CH₃O on N(CH₃)₂/Mo(110) at a precoverage of 4.5 N(CH₃)₂/nm², A = 1.12 nm² by rev-vdW-DF2 (remark: this method missed its lab check on clean surfaces; the layer rearranges into a higher form than its reference, and a lower one may exist) => energy of formation from CH₄(g), H₂O(g) and H₂(g) -0.08 eV, change in adsorbate binding energy from the clean surface (positive = weakened, negative = strengthened) 0.46 eV
monoclinic HfO₂ (No. 14), Ir_Hf center, charge +2, spin 3/2, about C1 symmetry, nucleus: O with 1 Ir at 1.99 Å and 3 Hf at 2.21 to 2.40 Å, 1.99 Å from the atom with the most spin by DFT-HSE06 (remark: the ground state is unsure) => ¹⁷O isotropic hyperfine coupling constant -4.56 MHz, ¹⁷O anisotropic HFCC A_aniso (A∥ = A_iso + 2A_aniso) 4.31 MHz, nuclear quadrupole coupling constant of ¹⁷O -5.05 MHz, nuclear quadrupole coupling asymmetry η 0.08, spin-up minus spin-down electron count in the atom's Voronoi cell 0.132 electrons, site-projected net spin of s character (PAW sphere) 0.002 electrons
polar Pca2₁ Hf₀.₅Zr₀.₅O₂ containing La on 12.5% of cation sites together with compensating O-site vacancies on 3.12% of O sites, epitaxially strained to the (111) plane of the polar phase at 0% biaxial strain, in its own lowest-energy orientation, single Hf₁₄Zr₁₄La₄O₆₂ SQS by DFT (LDA) (remark: not checked against measurements) => minimum pseudocubic lattice parameter 5.083 Å, middle pseudocubic lattice parameter 5.125 Å, max(apc, bpc, cpc) 5.212 Å
NbN(100) from a bare start, with 1.3 N per nm² substituted, each by 3 Cl, cell area 0.78 nm² by r2SCAN+rVV10 => initial mean Bader charge of surface Nb later bonded to 1 added Cl 1.81 e, average Bader charge on surface Nb atoms with 1 added Cl, after surface modification 1.88 e, mean Nb–N back-bond length before modification, for back bonds that stay intact, surface Nb bonded to 1 of the added Cl 2.188 Å, mean Nb–N back-bond length after modification, intact back bonds of surface Nb bonded to 1 added Cl 2.196 Å
amorphous ternary oxide containing indium and gallium in a mole ratio of 3 to 1, H atom (of a hydroxyl; nearest O at 0.987 and 1.79 Å; its O has In at 2.21 Å (which has 5 O), In at 2.22 Å (4 O)) at interstitial H (charge -1; as a hydroxyl; nearest metals In at 2.5 Å, In at 2.6 Å, In at 2.8 Å, In at 3.0 Å and In at 3.3 Å) by DFT-r2SCAN (remark: such values missed their lab check, which had only other elements; a learned potential made the glass; it may ionize in a larger cell; metals trap two of the electrons, and in HSE06 such forms are almost never as stable as charge +1) => ²H QCC (C_Q) 0.231 MHz, asymmetry parameter of the nuclear quadrupole interaction 0.06
atomic carbon incorporated interstitially just below the Si-terminated (021) facet of ZrSi₂, b > a > c, C at 1.6 atoms nm⁻², most stable site, depth 2.58 to 5.16 Å by rev-vdW-DF2 => smallest of the three carbon vibration frequencies in the rigid-lattice approximation 503 1/cm, wavenumber ν̃ of the second highest of three localised carbon vibrations in a static lattice 594 1/cm, vibrational wavenumber of C in the frozen host (highest of its three modes) 777 1/cm
interstitial hydrogen just below the titanium (0001) surface, 1.9 H/nm², most stable site at depth ≤ 2.15 Å by rev-vdW-DF2 (remark: magnetic, but relaxed without spin) => smallest of the three hydrogen vibration frequencies in the rigid-lattice approximation 962 1/cm, wavenumber ν̃ of the second highest of three localised hydrogen vibrations in a static lattice 971 1/cm, vibrational wavenumber of H in the frozen host (highest of its three modes) 990 1/cm
O interstitial (O_i) near the interface, m-HfO₂(001) on a-SiO₂, 2.3 Å into the monoclinic HfO2 from interface 2, bonded to 3 Hf at charge 0, bonded to 3 Hf at charge -2, Fermi level at the VBM of monoclinic HfO2, against O2 molecules by HISS (remark: one site in one model; the defect moves or rebonds away from this site; not checked against measurements) => defect formation energy E_f for q = 0 1.02 eV, defect formation energy E_f for q = -1 3.93 eV